r2SCAN meta-GGA predicts that Bi1 Br1 Cd1 S2 [C2/m, no. 12] has a formation energy of -0.8 eV per atom. PET-OMat-S (machine-learned potential) predicts that Al2 Ga1 N1 P2 [Imm2, no. 44] has a formation energy of -0.5 eV per atom. SevenNet-l3i5 (machine-learned potential) gives Cu1 In1 Sc1 [P6_3/mmc, no. 194] a formation energy of -0.3 eV per atom. r²SCAN+rVV10 predicts that AlB2-type ScB2 [P6/mmm] has a formation energy of -0.9 eV per atom. When ScB2 (P6/mmm) is measured, the formation enthalpy is -307 kJ/mol (AlB2 type, solution calorimetry). rSCAN gives Ag1 Ca1 La1 Se3 [P2_1/m, no. 11] (remark: doubtful: it includes the strain energy of another functional's geometry) a formation energy of -1.8 eV per atom. DFT (PBEsol) predicts that In1 Pt2 Y2 [Immm, no. 71] has a formation energy of -1.0 eV per atom. r2SCAN meta-GGA gives As1 Ca1 Li1 [P4/nmm, no. 129] a formation energy of -0.9 eV per atom. r2SCAN meta-GGA gives NaCl-type gallium antimonide a formation energy of 0.1 eV per atom. As measured, GaSb (F-43m) has a formation enthalpy of -41.8 kJ/mol (298 K). r2SCAN meta-GGA gives Hf3Zr [P-6m2] a formation energy of 0.0 eV per atom. r2SCAN meta-GGA predicts that Ni6 Si4 Ta1 [P-6m2, no. 187] has a formation energy of -0.5 eV per atom. LAK gives Mg4 Se2 Te3 Zn1 [R3m, no. 160] (remark: doubtful: it includes the strain energy of another functional's geometry) a formation energy of -1.0 eV per atom. r²SCAN+D3(BJ) predicts that akimotoite (magnesium metasilicate) [R-3, no. 148] has a formation energy of -3.1 eV per atom. In the lab, it shows a formation enthalpy of -1509 kJ/mol (akimotoite, 298 K).